Crystal  System  Theory  Remark  Result
H interstitial in amorphous InGaZnO4 (cooling rate 3 K/ps)  168-atom model no. 2, EF = E_CBM, chemical potential from ½H2  HISS  a learned potential made the glass; the activation energy is too high, to judge by measurements; the highest saddle's energy is only estimated  ΔEf(min) + ΔEm(long-range) for charge state +1 0.89 eV
O-vacancy defect in a-In-Ga-Zn-O of metal composition In:Ga:Zn = 2:1:2 (atomic)  161-atom model no. 1, EF = E_CBM, chemical potential from ½O2  HSE06 (relaxed in HSE06)  a learned potential made the glass; not checked against measurements; corrected for the glass's own relaxation  ΔEf(min) + ΔEm(long-range) for charge state +2 2.94 eV
O-vacancy defect in a-In-Ga-Zn-O of metal composition In:Ga:Zn = 2:1:3 (atomic)  162-atom model no. 6, EF = E_CBM, chemical potential from ½O2  HISS  a learned potential made the glass; not checked against measurements; the highest saddle's energy is only estimated  ΔEf(min) + ΔEm(long-range) for charge state +2 4.06 eV
O-vacancy defect in a-In-Ga-Zn-O of metal composition In:Ga:Zn = 5:1:3 (atomic)  168-atom model no. 6, EF = E_CBM, chemical potential from ½O2  HISS  a learned potential made the glass; not checked against measurements  ΔEf(min) + ΔEm(long-range) for charge state +2 3.63 eV
missing oxygen atom in amorphous In-Zn oxide with an In-to-Zn atomic ratio of 1:2  156-atom model no. 1, EF = E_CBM, chemical potential from ½O2  r2SCAN  a learned potential made the glass; not checked against measurements  ΔEf(min) + ΔEm(long-range) for charge state +2 2.81 eV
missing oxygen atom in amorphous In-Zn oxide with an In-to-Zn atomic ratio of 1:1  162-atom model no. 2, EF = E_CBM, chemical potential from ½O2  r2SCAN  a learned potential made the glass; not checked against measurements  ΔEf(min) + ΔEm(long-range) for charge state +2 2.74 eV
hydrogen interstitial (H_i) in a-In-Ga-Zn-O with In:Ga:Zn = 2:1:1  averaged over samples, Fermi level at EC, chemical potential from ½H2  r2SCAN  a learned potential made the glass; the activation energy is too high, to judge by measurements  ΔEf(min) + ΔEm(long-range) for charge state +1 -0.07 eV
hydrogen interstitial (H_i) in a-In-Ga-Zn-O with In:Ga:Zn = 1:1:2  162-atom model no. 2, EF = E_CBM, chemical potential from ½H2  HSE06 (relaxed in HSE06)  a learned potential made the glass; the activation energy is too high, to judge by measurements  ΔEf(min) + ΔEm(long-range) for charge state +1 0.39 eV
O-site vacancy in the amorphous phase of Ga2O3  180-atom model no. 6, EF = E_CBM, chemical potential from ½O2  HISS  a learned potential made the glass; not checked against measurements; corrected for the glass's own relaxation  ΔEf(min) + ΔEm(long-range) for charge state +2 6.14 eV
missing oxygen atom in amorphous In-Ga oxide with an In-to-Ga atomic ratio of 2:1  averaged over samples, Fermi level at EC, chemical potential from ½O2  HISS  a learned potential made the glass; not checked against measurements  ΔEf(min) + ΔEm(long-range) for charge state +2 3.65 eV
missing oxygen atom in amorphous In-Ga oxide with an In-to-Ga atomic ratio of 1:1  averaged over samples, Fermi level at EC, chemical potential from ½O2  r2SCAN  a learned potential made the glass; not checked against measurements  ΔEf(min) + ΔEm(long-range) for charge state +2 3.16 eV
hydrogen interstitial (H_i) in a-In-Ga-Zn-O with In:Ga:Zn = 3:1:1  168-atom model no. 1, EF = E_CBM, chemical potential from ½H2  HSE06 (relaxed in HSE06)  a learned potential made the glass; the activation energy is too high, to judge by measurements  ΔEf(min) + ΔEm(long-range) for charge state +1 0.04 eV
O-vacancy defect in a-In-Ga-Zn-O of metal composition In:Ga:Zn = 1:3:2 (atomic)  168-atom model no. 6, EF = E_CBM, chemical potential from ½O2  r2SCAN  a learned potential made the glass; not checked against measurements  ΔEf(min) + ΔEm(long-range) for charge state +2 4.15 eV
O-vacancy defect in a-In-Ga-Zn-O of metal composition In:Ga:Zn = 1:1:4 (atomic)  156-atom model no. 6, EF = E_CBM, chemical potential from ½O2  HSE06 (relaxed in HSE06)  a learned potential made the glass; not checked against measurements; corrected for the glass's own relaxation  ΔEf(min) + ΔEm(long-range) for charge state +2 3.95 eV
hydrogen interstitial (H_i) in a-In-Ga-Zn-O with In:Ga:Zn = 2:3:1  174-atom model no. 2, EF = E_CBM, chemical potential from ½H2  HSE06  a learned potential made the glass; the activation energy is too high, to judge by measurements  ΔEf(min) + ΔEm(long-range) for charge state +1 0.15 eV
interstitial H in amorphous Ga-Zn oxide (Ga:Zn = 1:5)  150-atom sample no. 2, Fermi level at the conduction band minimum, against ½H2  DD-PBE0  a learned potential made the glass; the activation energy is too high, to judge by measurements  ΔEf(min) + ΔEm(long-range) for charge state +1 0.93 eV
hydrogen interstitial (H_i) in a-In-Ga-Zn-O with In:Ga:Zn = 1:4:1  174-atom model no. 5, EF = E_CBM, chemical potential from ½H2  HSE06 (relaxed in HSE06)  a learned potential made the glass; the activation energy is too high, to judge by measurements  ΔEf(min) + ΔEm(long-range) for charge state +1 0.66 eV
hydrogen interstitial (H_i) in a-In-Ga-Zn-O with In:Ga:Zn = 2:2:1  averaged over samples, Fermi level at EC, chemical potential from ½H2  HISS  a learned potential made the glass; the activation energy is too high, to judge by measurements  ΔEf(min) + ΔEm(long-range) for charge state +1 0.71 eV
missing oxygen atom in amorphous Ga-Zn oxide with an Ga-to-Zn atomic ratio of 5:1  174-atom model no. 8, EF = E_CBM, chemical potential from ½O2  r2SCAN  a learned potential made the glass; not checked against measurements  ΔEf(min) + ΔEm(long-range) for charge state +2 4.88 eV
interstitial H in amorphous In-Ga-Zn oxide (In:Ga:Zn = 3:2:1)  174-atom sample no. 6, Fermi level at the conduction band minimum, against ½H2  DD-PBE0  a learned potential made the glass; the activation energy is too high, to judge by measurements  ΔEf(min) + ΔEm(long-range) for charge state +1 0.53 eV
missing oxygen atom in amorphous Ga-Zn oxide with an Ga-to-Zn atomic ratio of 2:1  168-atom model no. 6, EF = E_CBM, chemical potential from ½O2  r2SCAN  a learned potential made the glass; not checked against measurements  ΔEf(min) + ΔEm(long-range) for charge state +2 4.70 eV
hydrogen interstitial (H_i) in a-In-Ga-Zn-O with In:Ga:Zn = 10:1:1  averaged over samples, Fermi level at EC, chemical potential from ½H2  HSE06 (relaxed in HSE06)  a learned potential made the glass; the activation energy is too high, to judge by measurements  ΔEf(min) + ΔEm(long-range) for charge state +1 -0.17 eV
missing oxygen atom in amorphous Ga-Zn oxide with an Ga-to-Zn atomic ratio of 1:2  156-atom model no. 1, EF = E_CBM, chemical potential from ½O2  r2SCAN  a learned potential made the glass; not checked against measurements  ΔEf(min) + ΔEm(long-range) for charge state +2 4.10 eV
H interstitial in amorphous In-Zn-O (In:Zn = 5:1)  174-atom model no. 3, EF = E_CBM, chemical potential from ½H2  HSE06 (relaxed in HSE06)  a learned potential made the glass; the activation energy is too high, to judge by measurements; corrected for the glass's own relaxation  ΔEf(min) + ΔEm(long-range) for charge state +1 -0.43 eV